Calculated properties

Crystal; System; Functional; Remark; Result
Al(dmap)I2 adsorbed on Al/Cu-terminated θ-CuAl2(101); dmap: 1-dimethylamino-2-propoxide; rev-vdW-DF2; some starts fell apart, so it may be short-lived; "closest Al(ads)–Cu(surf) contact 2.35 Å; shortest bond from adsorbate Al to surface Al 2.96 Å; closest O(ads)–Al(surf) contact 1.96 Å; closest N(ads)–Al(surf) contact 2.21 Å; closest I(ads)–Al(surf) contact 2.76 Å; longest carbon-carbon bond length in the adsorbate 1.54 Å"
Al(N(CH3)2)(hfac) adsorbed on Al/Cu-terminated η2-CuAl(001) (axes b < c < a); hfac: hexafluoroacetylacetonate; rev-vdW-DF2; -; "closest Al(ads)–Cu(surf) contact 2.54 Å; shortest bond from adsorbate Al to surface Al 2.66 Å; closest N(ads)–Al(surf) contact 2.06 Å; closest O(ads)–Al(surf) contact 1.90 Å; closest C(ads)–Al(surf) contact 2.24 Å; internal Al-N bond length of the adsorbate 1.94 Å"